Computed values

GaAl3AsSb3 in P3m1, (11-20) surface, film thickness 6.4 Å
functional: r²SCAN-L
calculated direct gap Eg,dir: 0.808 eV

TiNi6Al in P4/mmm
functional: AM05
DOS within ~0.4 eV of EF: 0.804 states/eV per atom